DFT results

Within r2SCAN+U, monoclinic LiNa3NiO6Ru [C2] is found to have an electron mass parallel to the b-axis of 11 m_e and an effective electron mass at 9° to the ab-plane normal of 14 m_e.
Within r2SCAN+rVV10, monoclinic Br4CaCd [C2/m] is found to have an electron mass parallel to the b-axis of 0.32 m_e, an electron effective mass at 19° from the c axis of 0.35 m_e and a mn* at 19° to the bc-plane normal of 0.53 m_e.
trigonal Gd2O6Pu [P-3m1] was studied in r2SCAN meta-GGA, where its effective mass of conduction electrons within the a–b plane equals 33 m_e and its c-axis electron effective mass equals 35 m_e.
Na3Rh2VSe6 [C2/m] was studied in r2SCAN meta-GGA, where its conduction-band effective mass normal to the (001) plane equals 1.7 m_e, its electron mass parallel to the b-axis equals 3.7 m_e and its electron effective mass along [100] equals 3.9 m_e.
triclinic C12H18MoS6 [P-1] was studied in r2SCAN+rVV10, where its electron effective mass at 13° from [10−1] equals 3.9 m_e, its electron effective mass at 21° from the b axis equals 4.5 m_e and its electron effective mass at 33° from [1−11] equals 10 m_e.
monoclinic Ba2Cu2PuS5 [C2/m] was studied in r2SCAN meta-GGA, where its electron mass parallel to the b-axis equals 7.0 m_e.
monoclinic FrNiO2 [C2/m] was studied in r2SCAN+U, where its effective electron mass at 2° to the ab-plane normal equals 4.7 m_e.
triclinic manganese(III) carbonate (Mn2(CO3)3) [P1] was studied in r2SCAN+U, where its electron effective mass at 13° from [1−1−1] equals 2.1 m_e, its mn* at 21° to the bc-plane normal equals 2.7 m_e and its electron effective mass at 15° from [01−1] equals 3.3 m_e.